Calculated properties

With r2SCAN meta-GGA, we obtain for an O atom (bonded to 3 Ga and 1 Zn; 2.46 Å from the defect) at an O vacancy holding one H (charge -1; as H on metal; the missing O was bonded to 1 Ga and 3 Zn; nearest metals Zn at 2.0 Å, Ga at 2.0 Å, In at 2.1 Å, Zn at 2.8 Å and Ga at 2.9 Å) in amorphous InGaZnO<sub>4</sub> generated with a cooling rate of 3 K/ps (remark: not checked against measurements; a learned potential made the glass; metals trap two of the electrons, and in HSE06 such forms are almost never as stable as charge +1; without the cell's charged background, about 0.2 eV higher per unit of positive charge; with the core hole its sign may differ) an O 1s BE shift (initial state only) vs. mean O BE of the defect-free film of 0.06 eV and an O 1s binding energy shift in the initial-state approximation, relative to the same atom without the defect of -0.50 eV.